Relaxed structures from a DFT study of Sc on Si's site at the Si core of the basal 30° Shockley partial in SiC (P63mc)

They can include metastable forms and reference structures, such as a clean host or a free molecule. Learned potentials proposed many of the starting structures, and made any amorphous part.

The defect in the dipole's cell (C448ScSi447, charge +1), relaxed in r2SCAN:
896
Lattice="19.1785 -20.1684 -0.681 18.2296 20.1684 0.7312 0 0 12.3107" pbc="T T T"
C 20.698 -0.314 0.033
C 25.933 -0.275 0.024
Si 11.868 0.265 0.05
Si 17.14 0.311 0.041
Si 20.811 -2.204 0.147
C 15.393 -0.331 0.094
C 17.277 -17.957 0.182
Si 20.839 -17.332 0.188
C 20.89 -15.442 0.243
C 20.895 -5.355 0.249
Si 19.102 -4.731 0.235
C 19.048 -2.836 0.167
C 24.432 -2.807 0.201
Si 15.488 -2.22 0.198
Si 26.212 -2.119 0.236
C 15.557 -15.434 0.277
Si 19.118 -14.808 0.253
C 19.143 -12.913 0.286
C 24.503 -12.927 0.312
Si 15.589 -12.287 0.321
Si 20.928 -12.29 0.289
C 15.594 -10.403 0.323
C 20.933 -10.398 0.302
Si 17.371 -9.772 0.301
Si 22.715 -9.764 0.324
C 17.362 -7.879 0.286
C 22.706 -7.862 0.32
Si 15.582 -7.261 0.3
Si 20.917 -7.247 0.287
C 15.562 -5.376 0.275
Si 13.781 -4.756 0.314
Si 24.471 -4.701 0.286
C 13.741 -2.863 0.279
Si 10.249 -2.319 0.338
C 13.809 -12.903 0.361
C 10.258 -10.391 0.428
C 26.289 -10.404 0.384
Si 12.038 -9.774 0.375
Si 28.072 -9.771 0.449
C 12.034 -7.893 0.357
Si 10.253 -7.285 0.418
Si 26.286 -7.215 0.391
C 10.249 -5.414 0.422
C 26.281 -5.298 0.359
C 28.067 -7.856 0.474
Si 8.479 -4.785 0.496
Si 29.897 -4.712 0.542
C 8.486 -2.907 0.535
C 31.675 -5.354 0.59
C 29.943 -2.82 0.607
Si 5 -2.222 0.647
Si 8.667 0.247 0.591
C 3.221 -2.845 0.661
Si 31.755 -2.187 0.681
C 5.075 -0.328 0.746
C 31.878 -0.291 0.832
Si 3.328 0.312 0.772
Si 35.431 0.321 0.828
Si 30.127 0.358 0.829
C 3.428 2.203 0.868
Si 7.052 2.787 0.936
Si 33.751 2.847 0.949
C 8.848 2.114 0.989
C 30.221 2.241 1.008
C 7.091 4.685 0.994
Si 5.305 5.338 0.961
Si 7.113 7.859 1.039
Si 28.496 2.938 1.105
Si 10.698 5.296 1.122
Si 32.025 5.378 1.062
C 10.691 7.212 1.123
C 28.492 4.807 1.173
Si 26.714 5.417 1.245
C 26.711 7.294 1.236
Si 12.473 7.852 1.206
Si 28.489 7.906 1.175
C 12.465 9.753 1.214
Si 24.927 10.4 1.229
C 24.929 12.28 1.224
Si 12.475 12.919 1.244
C 24.986 2.267 1.334
C 12.498 4.684 1.26
C 23.177 4.758 1.332
Si 16.075 5.35 1.332
C 16.052 7.246 1.285
C 21.383 7.266 1.314
Si 17.827 7.877 1.307
Si 23.152 7.899 1.289
C 17.818 9.765 1.293
C 23.15 9.777 1.268
Si 14.25 10.388 1.26
Si 19.597 10.4 1.294
C 14.254 12.29 1.278
C 19.604 12.292 1.299
Si 17.829 12.915 1.306
Si 23.159 12.909 1.27
C 17.854 14.804 1.335
C 23.175 14.791 1.299
Si 16.084 15.437 1.332
Si 21.411 15.431 1.334
C 14.34 2.189 1.428
C 19.702 2.216 1.442
Si 12.523 2.786 1.357
Si 17.913 2.838 1.436
Si 23.212 2.876 1.388
C 17.864 4.726 1.365
Si 21.399 5.377 1.351
C 16.135 17.333 1.391
Si 17.927 17.963 1.41
Si 25.059 0.383 1.472
C 18.008 19.858 1.488
C 18.053 -0.323 1.586
C 23.337 -0.293 1.573
Si 14.45 0.298 1.606
Si 19.795 0.321 1.554
C 19.935 -17.959 1.713
Si 18.174 -17.327 1.729
C 16.391 -2.847 1.738
C 21.727 -2.823 1.708
Si 18.145 -2.212 1.695
Si 23.496 -2.184 1.705
C 12.662 -0.352 1.698
C 18.219 -15.439 1.786
Si 16.453 -14.803 1.815
Si 21.796 -14.815 1.792
C 16.474 -12.912 1.85
C 21.821 -12.916 1.825
Si 18.255 -12.289 1.831
Si 23.608 -12.295 1.849
C 18.261 -10.401 1.839
Si 20.04 -9.769 1.838
C 14.695 -7.881 1.848
C 20.031 -7.872 1.827
Si 18.247 -7.254 1.819
C 18.224 -5.366 1.785
C 23.58 -5.338 1.826
Si 16.439 -4.74 1.796
Si 21.779 -4.721 1.783
C 27.189 -2.736 1.835
Si 12.827 -2.235 1.81
Si 12.927 -12.273 1.911
C 12.929 -10.398 1.905
C 23.611 -10.396 1.869
Si 14.704 -9.771 1.866
Si 25.394 -9.762 1.913
C 25.388 -7.848 1.92
Si 12.913 -7.266 1.884
Si 23.597 -7.235 1.864
C 12.894 -5.38 1.869
Si 11.113 -4.758 1.945
Si 27.184 -4.668 1.909
Si 9.365 -9.774 1.975
C 9.363 -7.899 1.962
Si 7.59 -7.276 2.022
Si 28.965 -7.231 2.031
C 7.598 -5.401 2.045
C 28.97 -5.324 2.047
C 11.066 -2.833 1.952
Si 5.839 -4.75 2.104
Si 7.666 -2.26 2.116
Si 29.019 -2.177 2.113
Si 32.584 -4.724 2.15
C 5.877 -2.857 2.161
C 32.635 -2.825 2.214
Si 2.351 -2.209 2.211
C 7.828 -0.368 2.194
Si 34.436 -2.202 2.256
C 2.423 -0.314 2.288
C 29.161 -0.274 2.344
Si 0.673 0.319 2.308
Si 6.028 0.287 2.274
C 34.525 -0.306 2.354
Si 32.769 0.333 2.376
C 6.127 2.174 2.442
Si 4.347 2.82 2.425
C 32.852 2.221 2.483
Si 31.105 2.867 2.542
C 4.397 4.713 2.484
Si 27.581 0.538 2.617
Si 9.781 2.726 2.62
C 9.792 4.645 2.625
C 31.13 4.751 2.606
Si 8.002 5.308 2.558
C 8.009 7.221 2.583
C 27.591 2.333 2.687
Si 29.375 5.419 2.687
C 29.379 7.294 2.704
Si 9.793 7.848 2.652
C 9.787 9.755 2.678
Si 11.57 10.39 2.744
Si 25.821 2.929 2.839
C 25.825 4.791 2.808
Si 13.395 5.329 2.801
C 13.376 7.231 2.761
C 24.043 7.283 2.826
Si 15.154 7.866 2.812
Si 25.818 7.905 2.78
C 15.144 9.759 2.806
C 20.486 9.771 2.832
C 25.816 9.776 2.76
Si 16.926 10.394 2.829
Si 22.262 10.404 2.811
C 11.569 12.299 2.768
C 16.932 12.291 2.84
C 22.268 12.29 2.811
Si 15.154 12.914 2.827
Si 20.496 12.915 2.838
C 11.607 2.135 2.899
C 22.349 2.233 2.948
C 15.191 4.713 2.871
C 20.525 4.738 2.902
Si 18.742 5.363 2.896
Si 24.049 5.402 2.853
C 18.72 7.256 2.854
Si 20.492 7.887 2.85
C 15.179 14.807 2.856
C 20.518 14.801 2.867
Si 18.751 15.435 2.883
C 18.797 17.329 2.938
C 17.036 2.206 2.985
Si 15.237 2.824 2.956
Si 20.568 2.851 2.966
C 15.402 -0.335 3.139
C 20.689 -0.312 3.113
C 26.033 -0.265 3.069
Si 17.145 0.31 3.099
Si 22.426 0.339 3.075
C 19.047 -2.835 3.248
Si 20.808 -2.201 3.226
C 17.275 -17.956 3.257
Si 20.842 -17.332 3.263
C 20.891 -15.442 3.32
Si 19.119 -14.808 3.33
C 15.562 -5.377 3.349
C 20.894 -5.355 3.327
Si 19.101 -4.731 3.314
C 13.742 -2.868 3.336
C 24.439 -2.793 3.28
Si 15.489 -2.223 3.264
Si 26.225 -2.155 3.311
Si 11.791 0.254 3.298
C 15.557 -15.432 3.353
C 13.809 -12.903 3.438
C 19.144 -12.913 3.364
C 24.501 -12.924 3.39
Si 15.589 -12.286 3.396
Si 20.928 -12.29 3.366
C 15.594 -10.403 3.398
C 20.933 -10.398 3.38
Si 17.371 -9.772 3.378
Si 22.715 -9.765 3.402
C 12.034 -7.893 3.434
C 17.362 -7.879 3.363
C 22.706 -7.863 3.398
Si 15.583 -7.261 3.377
Si 20.917 -7.247 3.365
C 26.279 -5.305 3.441
Si 13.782 -4.758 3.386
Si 24.473 -4.7 3.364
C 10.257 -10.39 3.505
C 26.288 -10.404 3.462
Si 12.038 -9.773 3.451
Si 28.071 -9.772 3.527
Si 10.253 -7.286 3.486
Si 26.284 -7.219 3.471
C 10.248 -5.417 3.493
C 28.066 -7.858 3.552
Si 8.476 -4.791 3.584
Si 29.89 -4.7 3.613
C 8.475 -2.918 3.646
Si 10.229 -2.317 3.599
C 31.669 -5.347 3.666
C 3.223 -2.845 3.732
C 29.922 -2.789 3.668
Si 5.002 -2.222 3.716
Si 31.744 -2.191 3.751
C 5.086 -0.327 3.789
Si 3.334 0.312 3.828
Si 8.595 0.262 3.841
C 31.833 -0.292 3.892
Si 35.429 0.323 3.9
C 3.431 2.202 3.943
Si 30.092 0.372 3.961
Si 7.038 2.802 4.021
Si 33.748 2.85 4.023
Si 5.302 5.343 4.04
C 8.813 2.138 4.085
C 30.198 2.247 4.084
C 7.083 4.695 4.073
Si 32.025 5.378 4.137
Si 7.112 7.859 4.117
C 10.218 -0.507 4.162
Si 28.477 2.938 4.222
C 28.481 4.798 4.236
Si 10.7 5.296 4.196
C 10.691 7.211 4.199
Si 28.488 7.908 4.249
C 12.503 4.688 4.331
Si 26.708 5.421 4.324
C 26.71 7.295 4.313
Si 12.473 7.851 4.283
C 12.465 9.753 4.292
C 23.15 9.777 4.345
Si 14.249 10.389 4.338
Si 24.927 10.401 4.306
C 24.93 12.281 4.3
Si 12.472 12.922 4.321
Si 23.159 12.909 4.345
C 24.986 2.261 4.411
Si 12.536 2.796 4.428
C 17.863 4.725 4.443
C 23.179 4.756 4.41
Si 16.074 5.349 4.41
Si 21.4 5.377 4.428
C 16.052 7.245 4.363
C 21.384 7.266 4.392
Si 17.827 7.877 4.385
Si 23.153 7.899 4.366
C 17.818 9.765 4.371
Si 19.597 10.4 4.372
C 14.252 12.292 4.356
C 19.604 12.292 4.377
Si 17.829 12.915 4.384
C 17.854 14.804 4.413
C 23.175 14.792 4.372
Si 16.084 15.437 4.409
Si 21.412 15.431 4.409
C 14.357 2.191 4.5
C 19.701 2.215 4.521
Si 17.911 2.836 4.515
Si 23.21 2.873 4.464
C 16.136 17.333 4.466
Si 17.927 17.963 4.486
C 23.343 -0.293 4.618
Si 19.789 0.32 4.632
Si 25.068 0.374 4.552
C 18.007 19.859 4.565
C 18.038 -0.321 4.668
Si 14.534 0.297 4.669
C 19.939 -17.96 4.788
Si 18.176 -17.327 4.804
C 16.381 -2.843 4.816
C 21.728 -2.823 4.783
Si 18.139 -2.21 4.773
Si 23.494 -2.182 4.78
C 12.847 -0.367 4.755
C 18.22 -15.438 4.862
Si 16.453 -14.802 4.892
Si 21.793 -14.811 4.871
C 16.474 -12.91 4.927
C 21.819 -12.913 4.903
Si 18.255 -12.288 4.908
Si 23.608 -12.295 4.927
C 18.261 -10.401 4.916
C 23.611 -10.397 4.947
Si 14.709 -9.777 4.943
Si 20.04 -9.769 4.916
C 14.706 -7.894 4.925
C 20.03 -7.872 4.905
Si 18.246 -7.253 4.897
Si 23.596 -7.235 4.941
C 12.928 -5.419 4.946
C 18.221 -5.364 4.863
C 23.58 -5.337 4.902
Si 16.434 -4.738 4.875
Si 21.779 -4.72 4.86
C 27.191 -2.737 4.913
Si 12.872 -2.261 4.884
Si 12.927 -12.273 4.986
C 12.929 -10.397 4.982
Si 25.394 -9.763 4.992
C 9.365 -7.891 5.041
C 25.388 -7.849 5
Si 12.93 -7.286 4.961
Si 11.154 -4.838 5.019
Si 27.186 -4.669 4.987
C 11.167 -3.009 5.021
Si 9.366 -9.769 5.053
Si 7.588 -7.277 5.101
Si 28.966 -7.229 5.107
C 7.59 -5.406 5.125
C 28.973 -5.319 5.122
Si 5.829 -4.756 5.182
Si 32.584 -4.724 5.225
C 5.844 -2.87 5.241
Si 7.603 -2.251 5.198
Si 29.019 -2.158 5.207
C 32.633 -2.825 5.283
Si 2.359 -2.209 5.287
Si 34.436 -2.202 5.327
C 7.616 -0.358 5.295
C 2.443 -0.314 5.363
C 34.521 -0.305 5.418
Si 0.683 0.318 5.382
Si 5.931 0.303 5.366
Si 32.769 0.334 5.441
C 29.151 -0.26 5.472
C 6.103 2.188 5.522
Si 4.336 2.832 5.505
C 32.848 2.222 5.553
Si 31.102 2.87 5.622
C 4.39 4.721 5.562
Si 8.004 5.309 5.635
Si 9.8 2.74 5.687
C 9.797 4.652 5.702
C 31.128 4.753 5.68
C 8.009 7.222 5.661
Si 9.794 7.847 5.729
C 27.588 2.376 5.774
Si 29.374 5.42 5.759
C 13.374 7.229 5.839
C 29.377 7.293 5.775
C 9.788 9.754 5.756
C 25.817 9.779 5.838
Si 11.57 10.39 5.821
C 11.57 12.3 5.846
C 10.244 -0.516 5.9
Si 25.831 2.937 5.912
C 25.821 4.799 5.886
Si 13.392 5.325 5.882
Si 24.047 5.405 5.932
C 18.722 7.255 5.931
C 24.042 7.285 5.904
Si 15.153 7.865 5.89
Si 20.493 7.886 5.928
Si 25.818 7.907 5.858
C 15.144 9.759 5.883
C 20.487 9.771 5.909
Si 16.925 10.394 5.907
Si 22.263 10.404 5.889
C 16.932 12.291 5.918
C 22.27 12.291 5.889
Si 15.154 12.914 5.904
Si 20.497 12.915 5.916
C 15.179 14.808 5.932
C 20.52 14.802 5.945
C 11.638 2.154 5.958
C 22.357 2.23 6.028
Si 15.233 2.823 6.037
Si 20.572 2.849 6.044
C 15.189 4.713 5.952
C 20.528 4.736 5.98
Si 18.743 5.362 5.974
Si 18.753 15.436 5.96
C 18.802 17.33 6.014
C 25.936 -0.286 6.083
Si 22.447 0.337 6.143
Si 27.581 0.553 6.092
C 17.034 2.206 6.067
C 15.393 -0.331 6.249
C 20.704 -0.312 6.187
Si 11.867 0.265 6.205
Si 17.14 0.311 6.197
C 17.276 -17.956 6.33
Si 20.84 -17.332 6.343
C 19.049 -2.835 6.323
Si 20.812 -2.202 6.302
C 15.557 -15.432 6.428
C 20.89 -15.442 6.399
Si 19.118 -14.808 6.408
C 19.143 -12.913 6.442
Si 20.928 -12.29 6.444
C 17.362 -7.879 6.442
Si 20.917 -7.246 6.443
C 15.562 -5.376 6.43
C 20.895 -5.354 6.405
Si 19.102 -4.73 6.391
Si 24.47 -4.702 6.442
C 13.741 -2.863 6.434
C 24.428 -2.802 6.356
Si 15.489 -2.22 6.354
Si 26.203 -2.148 6.37
C 13.809 -12.902 6.514
C 24.503 -12.927 6.468
Si 15.589 -12.286 6.475
C 15.594 -10.403 6.479
C 20.933 -10.398 6.458
C 26.289 -10.403 6.54
Si 12.038 -9.773 6.53
Si 17.371 -9.772 6.457
Si 22.715 -9.764 6.48
C 12.034 -7.892 6.512
C 22.706 -7.861 6.477
Si 15.582 -7.261 6.455
Si 26.285 -7.217 6.549
C 26.279 -5.301 6.519
Si 13.781 -4.756 6.469
Si 10.249 -2.319 6.493
C 10.258 -10.39 6.581
Si 28.072 -9.771 6.604
C 28.067 -7.856 6.629
Si 10.253 -7.285 6.573
C 10.249 -5.414 6.578
C 31.674 -5.35 6.743
Si 8.479 -4.785 6.651
Si 29.897 -4.703 6.689
C 8.486 -2.907 6.69
C 29.94 -2.799 6.74
Si 8.667 0.247 6.747
C 3.221 -2.845 6.816
Si 5 -2.222 6.803
Si 31.76 -2.195 6.827
C 5.076 -0.328 6.901
Si 3.329 0.312 6.927
C 31.885 -0.297 6.965
Si 35.434 0.323 6.969
Si 30.157 0.35 7.034
C 3.428 2.203 7.024
C 8.848 2.114 7.144
Si 7.052 2.787 7.091
Si 33.75 2.851 7.097
C 7.091 4.685 7.149
Si 5.305 5.338 7.117
C 30.207 2.243 7.164
Si 32.025 5.38 7.214
Si 7.113 7.859 7.195
Si 28.491 2.976 7.296
C 28.491 4.824 7.319
Si 10.698 5.296 7.277
C 10.691 7.211 7.279
Si 28.489 7.909 7.326
C 12.498 4.684 7.415
Si 26.71 5.423 7.404
C 16.053 7.246 7.44
C 26.71 7.296 7.392
Si 12.473 7.852 7.361
Si 23.153 7.899 7.445
C 12.465 9.753 7.37
C 17.819 9.765 7.448
C 23.15 9.776 7.424
Si 14.249 10.389 7.416
Si 19.597 10.4 7.449
Si 24.927 10.4 7.385
C 14.254 12.291 7.434
C 24.929 12.28 7.379
Si 12.474 12.921 7.398
Si 23.159 12.909 7.425
C 25.001 2.256 7.49
Si 12.523 2.786 7.512
Si 23.217 2.87 7.545
C 17.865 4.726 7.52
C 23.183 4.753 7.489
Si 16.076 5.35 7.487
Si 21.401 5.375 7.507
C 21.385 7.265 7.47
Si 17.827 7.877 7.462
C 19.604 12.292 7.454
Si 17.829 12.915 7.461
C 17.854 14.804 7.489
C 23.175 14.791 7.455
Si 16.084 15.437 7.485
Si 21.411 15.431 7.489
C 16.136 17.333 7.539
Si 25.07 0.367 7.632
C 14.34 2.189 7.583
C 19.704 2.215 7.598
Si 17.913 2.838 7.592
Si 17.928 17.963 7.561
C 18.01 19.859 7.634
C 18.055 -0.322 7.741
C 23.35 -0.297 7.718
Si 19.798 0.321 7.706
Si 18.146 -2.211 7.85
Si 14.449 0.298 7.762
C 19.934 -17.959 7.866
Si 18.173 -17.328 7.882
C 18.218 -15.439 7.94
Si 21.795 -14.815 7.948
C 18.224 -5.365 7.941
Si 21.779 -4.721 7.939
C 16.392 -2.847 7.893
C 21.729 -2.822 7.864
Si 23.497 -2.187 7.863
C 12.662 -0.352 7.853
Si 16.452 -14.803 7.97
C 16.473 -12.912 8.005
C 21.821 -12.916 7.981
Si 18.255 -12.289 7.986
Si 23.608 -12.295 8.004
C 18.261 -10.402 7.994
C 23.611 -10.396 8.024
Si 14.705 -9.769 8.021
Si 20.04 -9.769 7.994
C 14.695 -7.88 8.003
C 20.03 -7.873 7.983
Si 12.914 -7.266 8.039
Si 18.247 -7.254 7.974
Si 23.597 -7.233 8.02
C 12.894 -5.38 8.024
C 23.581 -5.334 7.983
Si 16.439 -4.74 7.952
C 27.206 -2.716 7.982
Si 12.827 -2.235 7.966
Si 12.93 -12.269 8.065
C 12.93 -10.395 8.06
Si 9.365 -9.774 8.131
Si 25.395 -9.762 8.07
C 9.363 -7.9 8.118
C 25.389 -7.846 8.078
Si 11.113 -4.758 8.1
Si 27.192 -4.661 8.062
C 11.066 -2.833 8.107
Si 7.59 -7.276 8.178
Si 28.967 -7.229 8.184
C 7.598 -5.401 8.2
C 28.976 -5.32 8.197
Si 5.839 -4.75 8.259
Si 32.588 -4.727 8.304
C 5.877 -2.857 8.316
Si 7.666 -2.259 8.272
Si 29.063 -2.173 8.286
C 7.828 -0.368 8.35
C 32.644 -2.829 8.36
Si 2.35 -2.209 8.366
Si 34.444 -2.202 8.404
C 2.422 -0.314 8.442
Si 6.027 0.287 8.43
Si 27.655 0.553 8.414
C 34.548 -0.307 8.493
Si 0.671 0.319 8.461
Si 32.806 0.334 8.517
C 29.289 -0.295 8.584
C 6.127 2.174 8.597
C 32.86 2.223 8.628
Si 4.346 2.82 8.581
C 4.396 4.713 8.639
Si 31.113 2.869 8.702
Si 8.002 5.308 8.713
C 8.009 7.221 8.739
Si 9.781 2.726 8.775
C 9.792 4.645 8.78
C 31.133 4.755 8.757
Si 29.383 5.435 8.839
Si 9.793 7.848 8.807
C 9.788 9.755 8.833
C 27.628 2.354 8.882
C 13.376 7.231 8.916
C 29.382 7.304 8.854
Si 25.818 7.906 8.937
C 25.816 9.777 8.916
Si 11.57 10.39 8.899
C 11.571 12.3 8.923
Si 25.849 2.92 8.999
C 15.191 4.713 9.027
C 25.831 4.787 8.965
Si 13.395 5.329 8.957
Si 24.054 5.399 9.011
C 18.721 7.255 9.009
C 24.045 7.281 8.982
Si 15.154 7.865 8.967
Si 20.493 7.886 9.006
C 15.145 9.759 8.961
C 20.486 9.77 8.987
Si 16.926 10.394 8.984
Si 22.262 10.403 8.967
C 16.934 12.29 8.995
C 22.268 12.29 8.967
Si 15.155 12.913 8.982
Si 20.496 12.915 8.993
C 15.182 14.806 9.009
C 20.518 14.801 9.022
Si 18.751 15.435 9.038
C 11.607 2.135 9.054
C 17.036 2.206 9.14
C 22.356 2.23 9.106
Si 15.237 2.824 9.111
Si 20.571 2.85 9.122
C 20.527 4.736 9.058
Si 18.743 5.362 9.052
C 18.796 17.33 9.092
C 26.092 -0.232 9.229
Si 22.428 0.337 9.222
C 15.402 -0.335 9.294
C 20.692 -0.314 9.265
Si 17.145 0.31 9.254
C 17.277 -17.957 9.412
Si 20.84 -17.333 9.419
C 19.047 -2.835 9.403
C 24.449 -2.784 9.435
Si 15.489 -2.223 9.419
Si 20.809 -2.203 9.381
C 15.557 -15.434 9.508
C 20.89 -15.442 9.476
Si 19.117 -14.809 9.485
C 19.143 -12.914 9.519
C 24.501 -12.923 9.545
Si 20.928 -12.29 9.521
C 20.933 -10.398 9.535
Si 17.371 -9.772 9.534
C 17.362 -7.88 9.518
Si 15.583 -7.261 9.533
Si 20.917 -7.247 9.52
C 15.562 -5.376 9.505
C 20.894 -5.355 9.483
Si 13.782 -4.758 9.542
Si 19.101 -4.731 9.469
Si 24.479 -4.694 9.519
C 13.742 -2.868 9.491
Si 26.24 -2.138 9.458
Si 11.791 0.254 9.454
C 13.808 -12.902 9.593
Si 15.589 -12.286 9.552
C 15.594 -10.403 9.553
C 26.289 -10.403 9.617
Si 12.038 -9.773 9.606
Si 22.714 -9.765 9.557
C 12.034 -7.893 9.589
C 22.705 -7.863 9.553
Si 10.253 -7.286 9.641
Si 26.287 -7.212 9.627
C 10.248 -5.417 9.648
C 26.286 -5.292 9.597
C 10.258 -10.39 9.661
Si 28.072 -9.77 9.682
C 28.068 -7.855 9.706
Si 8.476 -4.791 9.74
C 31.679 -5.356 9.821
Si 29.904 -4.713 9.767
C 8.474 -2.918 9.801
C 29.958 -2.825 9.818
Si 10.229 -2.317 9.754
C 3.221 -2.845 9.888
Si 5.001 -2.222 9.872
Si 31.774 -2.195 9.905
C 5.084 -0.327 9.944
C 31.943 -0.3 10.033
Si 3.332 0.312 9.984
Si 8.594 0.262 9.996
Si 30.222 0.334 10.111
Si 35.433 0.321 10.057
C 3.43 2.202 10.098
C 8.813 2.138 10.241
C 30.232 2.241 10.242
Si 7.037 2.802 10.176
Si 33.751 2.847 10.179
C 7.083 4.695 10.229
Si 5.301 5.343 10.195
C 10.218 -0.507 10.317
Si 32.025 5.379 10.293
Si 7.112 7.859 10.272
Si 28.517 2.985 10.392
C 28.501 4.835 10.387
Si 10.7 5.296 10.352
C 10.691 7.212 10.355
Si 12.473 7.851 10.438
Si 28.49 7.908 10.407
C 12.466 9.753 10.447
C 12.503 4.688 10.487
Si 26.714 5.421 10.484
C 16.052 7.245 10.518
C 21.384 7.265 10.547
C 26.711 7.296 10.469
Si 17.827 7.876 10.54
Si 23.153 7.899 10.522
C 17.818 9.765 10.526
C 23.15 9.776 10.501
Si 14.25 10.388 10.493
Si 19.597 10.399 10.527
Si 24.927 10.401 10.462
C 14.256 12.289 10.511
C 19.604 12.292 10.532
C 24.93 12.281 10.456
Si 12.477 12.918 10.476
Si 17.829 12.915 10.539
Si 23.159 12.909 10.501
C 23.175 14.792 10.527
C 24.994 2.258 10.571
Si 12.536 2.796 10.584
Si 23.214 2.875 10.624
C 17.863 4.725 10.598
C 23.181 4.755 10.566
Si 16.074 5.348 10.565
Si 21.401 5.376 10.584
C 17.854 14.804 10.568
Si 16.084 15.437 10.565
Si 21.411 15.431 10.565
C 16.135 17.334 10.622
Si 17.927 17.963 10.642
Si 25.008 0.376 10.736
C 14.357 2.191 10.655
C 19.701 2.215 10.675
Si 17.91 2.836 10.67
C 18.009 19.858 10.721
C 18.038 -0.321 10.822
C 23.321 -0.309 10.779
Si 14.535 0.297 10.824
Si 19.79 0.32 10.787
C 19.938 -17.961 10.945
C 21.728 -2.826 10.938
Si 18.139 -2.211 10.928
Si 23.497 -2.197 10.943
C 12.847 -0.367 10.91
Si 18.174 -17.33 10.962
C 18.219 -15.44 11.019
Si 16.452 -14.804 11.049
Si 21.792 -14.811 11.026
C 18.221 -5.365 11.019
Si 16.434 -4.738 11.03
Si 21.779 -4.723 11.015
C 16.381 -2.843 10.972
Si 12.872 -2.261 11.039
C 16.473 -12.912 11.083
C 21.819 -12.914 11.059
Si 12.928 -12.272 11.144
Si 18.255 -12.289 11.064
Si 23.608 -12.295 11.082
C 12.93 -10.397 11.138
C 18.26 -10.402 11.072
C 23.611 -10.396 11.102
Si 14.709 -9.776 11.099
Si 20.039 -9.769 11.071
Si 25.395 -9.762 11.146
C 14.706 -7.894 11.081
C 20.029 -7.872 11.06
Si 12.931 -7.286 11.117
Si 18.245 -7.254 11.052
Si 23.597 -7.234 11.095
C 12.928 -5.419 11.102
C 23.582 -5.336 11.055
Si 27.195 -4.651 11.144
C 27.214 -2.698 11.072
Si 9.367 -9.77 11.209
C 9.366 -7.892 11.196
C 25.389 -7.847 11.153
Si 11.154 -4.838 11.174
C 11.167 -3.009 11.177
Sc 27.533 0.44 11.153
Si 7.589 -7.278 11.257
Si 28.966 -7.228 11.263
C 7.59 -5.406 11.281
C 28.977 -5.319 11.278
Si 5.829 -4.756 11.337
Si 32.585 -4.727 11.385
C 5.844 -2.87 11.396
C 32.637 -2.827 11.448
Si 7.602 -2.251 11.353
Si 2.357 -2.209 11.444
Si 29.099 -2.166 11.36
C 7.615 -0.358 11.45
Si 34.44 -2.203 11.489
C 2.441 -0.314 11.52
Si 0.681 0.317 11.541
Si 5.93 0.303 11.521
C 29.398 -0.349 11.594
C 34.539 -0.308 11.586
Si 32.792 0.328 11.614
C 6.102 2.188 11.677
C 32.862 2.219 11.714
Si 4.336 2.832 11.661
C 4.39 4.721 11.717
Si 9.8 2.74 11.842
Si 31.117 2.867 11.781
C 31.132 4.753 11.838
Si 8.004 5.309 11.79
C 8.009 7.222 11.817
C 27.626 2.418 11.925
C 9.798 4.652 11.857
Si 29.378 5.423 11.926
C 29.379 7.296 11.937
Si 9.794 7.847 11.885
C 9.788 9.755 11.911
C 25.82 4.797 12.041
Si 13.392 5.325 12.037
C 13.374 7.229 11.995
Si 15.153 7.864 12.045
Si 25.818 7.906 12.014
C 15.144 9.758 12.039
C 25.817 9.778 11.994
Si 11.57 10.39 11.977
Si 22.263 10.404 12.044
C 11.57 12.3 12.001
C 22.269 12.292 12.044
C 10.244 -0.516 12.055
C 11.638 2.154 12.114
Si 25.872 2.923 12.077
C 15.189 4.713 12.107
C 20.526 4.736 12.135
Si 18.743 5.362 12.129
Si 24.052 5.404 12.088
C 18.721 7.255 12.086
C 24.042 7.286 12.06
Si 20.492 7.887 12.083
C 20.487 9.771 12.064
Si 16.926 10.394 12.062
C 16.933 12.29 12.073
Si 15.155 12.913 12.06
Si 20.497 12.916 12.071
C 15.18 14.807 12.089
C 20.519 14.802 12.1
Si 18.752 15.436 12.116
C 17.033 2.206 12.222
C 22.354 2.229 12.181
Si 15.233 2.823 12.192
Si 20.57 2.849 12.199
C 18.8 17.331 12.172
Si 22.436 0.337 12.315
